Simulation summary

| Formula | Symmetry | Case | Functional | ΔE_f [eV] |
|---|---|---|---|---|
| Se7Sn5 | C2/m, no. 12 | neutral Sn-site vacancy, site 4i at 0.33 0 0.18, Sn-rich | r²SCAN+rVV10 | 1.09 |
| Lu2WO6 | P2/c | neutral O vacancy, site 4g at 0.35 0.03 0.07, O-rich | DFT (r2SCAN) | 5.62 |
| Mg2P2Se6 | R-3 | neutral Mg vacancy, Mg-rich | r²SCAN+rVV10 | 5.06 |
| FeIr3 | Pm-3m, no. 221 | neutral Ir-site vacancy, Ir-rich | DFT (r2SCAN) | 1.81 |
| CuMgF5 | C2/c | neutral F vacancy, site 8f at 0.02 0.31 0.97, F-rich | DFT (r2SCAN) | 1.87 |
| Ca2CoRu3B4 | P-4m2 | neutral Ca vacancy, Ca-rich | DFT (r2SCAN) | 3.69 |
| ordered In0.5Al0.5N | Pmc21, no. 26 | neutral Al-site vacancy, Al-rich | DFT (r2SCAN) | 9.48 |
| CuIrO6Sr3 | C2/c, no. 15 | neutral Sr-site vacancy, site 8f at 0.19 0.42 0.38, Sr-rich | DFT (r2SCAN) | 5.94 |
| Be2Se3Zn | Cc, no. 9 | neutral Se-site vacancy, site 4a at 0.14 0.1 0.39, Se-rich | DFT (r2SCAN) | 3.85 |
| GeMnTa | P-62m, no. 189 | neutral Ge-site vacancy, site 1a at 0 0 0, Ge-rich | DFT (r2SCAN) | 2.15 |
| GdO3Ti | Pnma, no. 62 | neutral Gd-site vacancy, Gd-rich | r²SCAN+U | 4.07 |
| Ba2O4Sc | I4/mmm, no. 139 | neutral Sc-site vacancy, Sc-rich | DFT (r2SCAN) | 11.84 |
| Ba2Mg3AgGe4 | P-4m2 | neutral Ag vacancy, Ag-rich | DFT (r2SCAN) | 1.44 |
| OS3Zn4 | P-43m, no. 215 | neutral O-site vacancy, O-rich | DFT (r2SCAN) | 4.50 |
| Al4Zr5 | P63/mcm, no. 193 | neutral Al-site vacancy, site 2b at 0 0 0, Al-rich | DFT (r2SCAN) | 1.45 |
| BBiNi2O10P2 | P21/m, no. 11 | neutral O-site vacancy, site 4f at 0.43 0.05 0.18, O-rich | r²SCAN+U | 4.76 |